Simulation summary

Formula  Symmetry  Functional  Result
MnAl2Se2S2  C2  DFT-r2SCAN  Mn 3d electron count per atom (filled states) 5.3; occupied Mn 3d band centre relative to the VBM -2.39 eV; Al 3p electron count per atom (filled states) 1.6; Se 4p electron count per atom (filled states) 4.7; occupied Se 4p band centre relative to the VBM -2.12 eV; S 3p electron count per atom (filled states) 4.8
LaPdGaGe2  I-4m2, no. 119  DFT-r2SCAN  Ge 4p electron count per atom (filled states) 2.8; germanium 4p band centre (filled states only, Fermi level at zero) -3.84 eV
Y2Fe12As7  P-6, no. 174  DFT-r2SCAN  As 4p electron count per atom (filled states) 4.1; arsenic 4p band centre (filled states only, Fermi level at zero) -4.77 eV
Ca6Pd3Ag  P21/m, no. 11  DFT-r2SCAN  Pd 4d electron count per atom (filled states) 9.7; palladium 4d band centre (filled states only, Fermi level at zero) -2.88 eV; Ag 4d electron count per atom (filled states) 9.9; silver 4d band centre (filled states only, Fermi level at zero) -5.21 eV
Cs2LiWF6  Pmmn  r²SCAN+U  Cs 5p electron count per atom (filled states) 5.9; occupied Cs 5p band centre relative to the VBM -7.62 eV; W 5d electron count per atom (filled states) 3.8; occupied W 5d band centre relative to the VBM -2.42 eV; F 2p electron count per atom (filled states) 5.7; occupied F 2p band centre relative to the VBM -4.69 eV
Sr3CoNbO7  I41cd  r²SCAN+U  Co 3d electron count per atom (filled states) 6.8; occupied Co 3d band centre relative to the VBM -4.79 eV; Nb 4d electron count per atom (filled states) 2.5; occupied Nb 4d band centre relative to the VBM -5.15 eV; O 2p electron count per atom (filled states) 5.1; occupied O 2p band centre relative to the VBM -3.02 eV
C10H16N4O2  P-1, no. 2  r²SCAN+rVV10  N 2p electron count per atom (filled states) 3.6; occupied N 2p band centre relative to the VBM -3.76 eV
ZrNb2Si2  P4/mbm  DFT-r2SCAN  Zr 4d electron count per atom (filled states) 3.1; zirconium 4d band centre (filled states only, Fermi level at zero) -2.34 eV; Nb 4d electron count per atom (filled states) 4.5; niobium 4d band centre (filled states only, Fermi level at zero) -2.59 eV; Si 3p electron count per atom (filled states) 2.8; silicon 3p band centre (filled states only, Fermi level at zero) -3.90 eV
HgIn4Se3  Pmn21, no. 31  r²SCAN+rVV10  Hg 5d electron count per atom (filled states) 9.9; mercury 5d band centre (filled states only, Fermi level at zero) -7.53 eV; In 5s electron count per atom (filled states) 1.5; indium 5s band centre (filled states only, Fermi level at zero) -4.70 eV; In 5p electron count per atom (filled states) 1.5; Se 4p electron count per atom (filled states) 4.5
Hf4Pd15In  P4/mmm  DFT-r2SCAN  Hf 5d electron count per atom (filled states) 2.7; hafnium 5d band centre (filled states only, Fermi level at zero) -3.44 eV; Pd 4d electron count per atom (filled states) 9.3; palladium 4d band centre (filled states only, Fermi level at zero) -3.29 eV; In 5s electron count per atom (filled states) 1.2; indium 5s band centre (filled states only, Fermi level at zero) -5.67 eV
Sr3Te2Se  Immm, no. 71  r²SCAN+rVV10  Te 5s electron count per atom (filled states) 1.8; occupied Te 5s band centre relative to the VBM -9.73 eV; Te 5p electron count per atom (filled states) 5.4; occupied Te 5p band centre relative to the VBM -1.29 eV; Se 4p electron count per atom (filled states) 5.4; occupied Se 4p band centre relative to the VBM -1.58 eV
RhSn  P63/mmc, no. 194  DFT-r2SCAN  Rh 4d electron count per atom (filled states) 8.5; rhodium 4d band centre (filled states only, Fermi level at zero) -2.43 eV; Sn 5s electron count per atom (filled states) 1.4; tin 5s band centre (filled states only, Fermi level at zero) -7.64 eV; Sn 5p electron count per atom (filled states) 2.4; tin 5p band centre (filled states only, Fermi level at zero) -3.31 eV